First-principles data

When the phosphorus dopant replacing silicon at film site 1, next to 1 Ti and 3 Si atoms, in sample 4 of an amorphous Ti0.50Si0.50 contact to silicon is calculated with HSE06 (VASP, unrelaxed, k points: 2), the impurity segregation energy from the bulk is -0.81 eV and the electron barrier height shift is -0.151 eV. When P hopping along Si²⁺-O-Si⁴⁺ at a Si(001)/SiO2 interface, model B (across 29: Si-O-Si 160°) with charge +1 is calculated with r²SCAN (VASP, relaxed, arrangements: 3), the energy change ΔE of the diffusion jump is 0.190 eV. When the P-on-Si defect in atomic layer 2 (site 2, next to 4 Si atoms) of the Si/amorphous Co0.50Si0.50 junction, sample 2 is calculated with DFT (r2SCAN), the dopant-induced volume change ΔV is -0.382 Å3, the E_res after dopant removal is -6e-05 eV and the unrecovered volume change after removing the dopant (magnitude) is 0.029 Å3. When arsenic diffusion along the Si²⁺–O–Si⁴⁺ bridge (across site 5, ∠Si–O–Si = 130°) in Si(111)/SiO2 interface model A strained by +0.4% is calculated with hybrid DFT (HSE06), the formation energy (reference: atom in c-Si) is 2.71 eV, the energy change ΔE of the diffusion jump is -0.120 eV and the migration barrier is 0.92 eV. We ran r²SCAN (VASP, unrelaxed, k points: 4, spin orbit: False) on B for Si in plane 1 (site 2, with 3 Hf and 3 Si as neighbours) at a contact of amorphous Hf0.50Si0.50 on Si, sample 3 and found that its impurity segregation energy from the bulk is -1.24 eV and its electron barrier height shift is 0.054 eV. When Sn for Si in plane 1 (site 1, with 2 Ge and 2 Si as neighbours) at a contact of amorphous Ti0.50(Si,Ge)0.50 on Si0.5Ge0.5, sample 13 is calculated with HSE06 + SOC, the impurity segregation energy from the bulk is 0.11 eV and the electron barrier height shift is 0.017 eV. We ran DFT (r2SCAN) on the Σ13(510) W grain boundary co-doped with B in interstitial position 1 and P on the open W site and found that its segregation energy per defect is -2.21 eV, its excess free volume is 1.16 angstrom and its resistance-area product is 1.056 fΩ m². When Pt hopping along Si³⁺-O-Si³⁺ at a Si(110)/SiO2 interface, model B (across 28: Si-O-Si 139°) at +0.5% strain is calculated with hybrid DFT (HSE06), the formation energy (reference: atom in c-Si) is 2.81 eV.